compound & space group & functional & result \\
\hline
C$_{2}$ONSF(301) & Pca2$_{1}$, no. 29 & r2SCAN+D4 & E$_{surf}$ 0.13 J m⁻² \\
Zr5In3Ga & P63/mcm & r2SCAN meta-GGA & formation energy from the elements -0.48 eV per atom \\